Calculated properties

## amorphous SiO₂ with 4.1 OH per 100 Å² of surface, (2,4-dimethylpentadienyl)(ethylcyclopentadienyl)ruthenium adsorbed on a full inhibitor layer of (dimethylamino)trimethylsilane (bound by SiMe3(NMe2) + H* → SiC3H9* + C2H7N; 2.8 per nm²), less one molecule per cell,, supercell area 1.45 nm², p_gas = 10 Pa
transition-state theory on HSE06-D3(BJ)//r²SCAN+rVV10 results
remark: not checked against measurements; one patch of a glass that a learned potential made; the slab has a lower form; with estimated vibrations
log10 of the equilibrium fractional coverage by the intact molecule, ignoring reactions (250 °C): -7.5